DFT results

At the r²SCAN level, trigonal Sn₃Ge₄C (P3m1) shows an average volume per atom of 24.0 A^3/atom.
At the r²SCAN+D3(BJ) level, rhombohedral Na₅CuSb₂ (R3̄m) shows a harmonic average of the effective mass of holes over crystal directions of 0.491 m0.
At the r²SCAN level, MgZn2S2Se (I-4m2) (+0.75% shear strain between [110] and [001]) shows a strain energy of 0.128 meV atom⁻¹ and a shear stress τ of 0.273 GPa.
At the TPSSh level, triclinic CuMn₂As₂O₈ (P1̄) (on the lattice of CuZn2As2O8) shows a maximum local spin moment of 4.547 μB.
According to r²SCAN+SOC, Tl2Cu6Se3S (Cm) has a calculated band gap Eg of 0.22 eV.
According to HSE, NiAs-type chromous sulfide (P6₃/mmc) (on the lattice of NbS) (remark: doubtful) has a lowest optical phonon frequency at Γ (imaginary shown as negative) of -698.6 cm-1.
At the r²SCAN level, tetragonal Cu₂AlBSe₄ (I4̄) (+1.5% uniaxial strain along [001]) shows a lowest optical phonon frequency at Γ (imaginary shown as negative) of 70.88 cm-1.
At the r²SCAN level, trigonal Ga₂Al₂N₃As (P3m1) (+2% biaxial strain in the (0001) plane) shows an average volume per atom of 13.6 A^3/atom.